Computed values

## HfTa2W3 in P-3m1, trigonal
r²SCAN results
density of states within about 0.2 eV of the Fermi energy: 0.957 states/eV per atom
Drude plasma energy ħω_p averaged over directions: 6.016 eV
in-plane Drude plasma frequency: 6.219 eV
c-axis unscreened plasma energy: 5.589 eV
(ρλ)_avg over directions: 7.431 10⁻¹⁶ Ω m²
(ρλ)_ab: 7.027 10⁻¹⁶ Ω m²

## ZrNi4Ag in F-43m, cubic, +2.4% biaxial strain in (001), no Poisson relaxation
r²SCAN results
phonon-limited in-plane resistivity ρ_ab at room temperature: 14.45 μΩ-cm
ρ_c (phonon-limited, 300 K): 13.82 μΩ-cm
electron-phonon interaction constant lambda: 0.146
conduction-electron mean free path at room temperature: 9.316 nm

## fluorite CeO2
HSE results
calculated electronic band gap: 3.5 eV
lab value: band gap 3.2 eV (bulk)

## Ag5Cu3 in P4/mmm, -0.75% uniaxial strain along [110]
rMS-RPBEl results
density of states within about 0.2 eV of the Fermi energy: 0.273 states/eV per atom

## Rh5Zn in Cmmm
GGA-PBEsol results
remark: without LO-TO splitting
maximum zone-center phonon frequency (no LO-TO splitting): 238 cm^-1

## Y2TaNbO8 in C2
r²SCAN results
mass per unit volume: 6.523 g/cc
average nearest-neighbor distance: 1.959 Å
unit-cell edge length a: 7.029 Å
lattice constant b: 10.98 Å
lattice parameter c: 5.076 Å
lattice parameter β (conventional cell): 131.1 deg

## CaMoN2 in P6_3/mmc, hexagonal
GGA-PBEsol results
G_H: 162.7 GPa
Young's modulus (Voigt–Reuss–Hill average): 397.2 GPa
elastic tensor component C11: 442.6 GPa
elastic tensor component C12: 155.9 GPa
elastic tensor component C13: 107.9 GPa
elastic tensor component C33: 504.8 GPa

## SrAuZn2Ga in Imm2
r²SCAN results
volume: 21 Å³/atom

## BeZn3Te4 in Pm, monoclinic
r²SCAN results
softest optical mode frequency at q = 0 (negative if unstable): 45.71 cm^-1
average ε_∞: 7.453
polarization-averaged long-wavelength refractive index: 2.730

## Ti2MoSi6 in C222, orthorhombic
GGA-PBEsol results
formation enthalpy: -0.7 eV atom⁻¹

## SrPbCu4O4 in I-4m2, tetragonal
TM results
remark: doubtful: the cell isn't fully relaxed
volume: 14 Å³/atom

## Sr2CuS3 in Immm, on the lattice of Ba2CuS3
HSE results
calculated electronic band gap: 0.0 eV

## YMn2Sn2 in I4/mmm
BEEF-vdW results
remark: not the ground state
formation enthalpy: -0.1 eV atom⁻¹

## TiRu2CN2 in P-3m1, trigonal
r²SCAN results
volume: 10 Å³/atom

## MgGeP2O8 in C2/m, monoclinic, -1% [001] uniaxial strain
r²SCAN results
volume: 10 Å³/atom

## HfZrTiS6 in P3m1, trigonal, +1.5% [11-20] uniaxial strain
rVV10 results
unit-cell edge length a: 3.622 Å
lattice parameter c: 17.32 Å
mass per unit volume: 4.267 g/cc
average lateral strain: -0.250 %

## Ru2Co3Ag in P4/mmm
r²SCAN results
volume: 13 Å³/atom

## MgYAlSn2 in P3m1, trigonal, in the MgYAlGe2 lattice
PET-OMat-S (machine-learned potential) results
remark: without LO-TO splitting
maximum zone-center phonon frequency (no LO-TO splitting): 312 cm^-1

## Ca4Nb2O9 in P6_3/m, hexagonal
r²SCAN+D3(BJ) results
softest optical mode frequency at q = 0 (negative if unstable): -73.89 cm^-1
average ε_∞: 3.659
polarization-averaged long-wavelength refractive index: 1.913
linear birefringence (e-ray index minus o-ray index): -0.129

## BaPdGa3 in I4mm, tetragonal
GGA-PBEsol results
(ρλ)_ab: 10.91 10⁻¹⁶ Ω m²
ρ × λ parallel to the c axis: 20.85 10⁻¹⁶ Ω m²
Hill-averaged Poisson ratio: 0.307
polycrystalline P-wave velocity: 3.885 km s⁻¹
speed of sound (shear waves, polycrystal): 2.050 km s⁻¹
Debye temperature derived from elastic moduli: 246.3 K

## SrSc2O4 in Ama2, -0.5% biaxial strain in the (010) plane
HSE06+BSE results
BSE refractive index at 589 nm: 1.954

## ordered Zr3Ga0.5Al0.5 in P-6m2, hexagonal
DFT-LDA results
density of states within about 0.2 eV of the Fermi energy: 0.875 states/eV per atom

## SrSnV2O8 in P-3m1, trigonal, (11-20) biaxial strain, ε = -3%
r²SCAN results
remark: without LO-TO splitting
maximum zone-center phonon frequency (no LO-TO splitting): 994 cm^-1

## Mg2ZnBN3 in P6_3/mmc, hexagonal
r²SCAN results
conduction-band effective mass: 0.24 m_e

## AlGa2NAs2 in Imm2, orthorhombic, +1.5% [100] uniaxial strain
r²SCAN results
E_strained − E_unstrained: 2.105 meV/atom
uniaxial tensile stress (negative in compression): 2.485 GPa

## TaVGe in Imma, orthorhombic
MACE-MPA-0 (machine-learned potential) results
B_0: 197 GPa

## Ca3AuAl3Ge2 in P-62m, hexagonal
HISS+SOC results
calculated electronic band gap: 0.0 eV

## Hf2W3 in R-3m, rhombohedral
GGA-PBEsol results
volume: 17 Å³/atom

## NbO in Pm-3m, cubic, at 5 GPa
r²SCAN results
density of states within about 0.2 eV of the Fermi energy: 0.334 states/eV per atom
Drude plasma energy ħω_p averaged over directions: 5.462 eV
(ρλ)_avg over directions: 11.05 10⁻¹⁶ Ω m²

## BaEu4Li in P4/mmm, tetragonal
GGA-PBEsol results
volume: 38 Å³/atom

## K3Na3O2S in Cm, monoclinic
r²SCAN results
G_H: 10.26 GPa
Young's modulus (Voigt–Reuss–Hill average): 26.56 GPa
largest normal-mode wavenumber at the simulation cell's Brillouin-zone center: 370.0 cm^-1
enthalpy of mixing ΔH_mix from the P-31m end members K6O2S and Na6O2S: -8.306 meV/atom
Hill-averaged Poisson ratio: 0.294
polycrystalline P-wave velocity: 4.295 km s⁻¹

## Zr2CoAl8 in P4/mmm, tetragonal
MACE-MPA-0 (machine-learned potential) results
remark: without LO-TO splitting
maximum zone-center phonon frequency (no LO-TO splitting): 390 cm^-1